Crystal	Space group	System	Functional	Result
Al3N2As	I-4m2	+1.5% (001) biaxial strain	r2SCAN	energy relative to the unstrained cell 2.992 meV/atom; mean in-plane stress, positive in tension 2.415 GPa
ordered Ta0.25Nb0.75P2	P1	(001) biaxial strain, ε∥ = +3.6%, ε⊥ = 0	PET-OMAD-S+D3(BJ) (machine-learned potential)	energy relative to the unstrained cell 42.36 meV/atom; mean in-plane stress, positive in tension 11.63 GPa
Fe2Pt3Ni2	Cm	-3% biaxial strain in the (010) plane	EAM (force field)	energy relative to the unstrained cell 16.38 meV/atom; mean in-plane stress, positive in tension -6.953 GPa
ideal beta-cristobalite silicon(IV) oxide	-	ε = +4.5% along [111], all other strain components zero	non-SCC DFTB (tight binding)	energy relative to the unstrained cell 26.85 meV/atom; uniaxial stress, positive in tension 11.55 GPa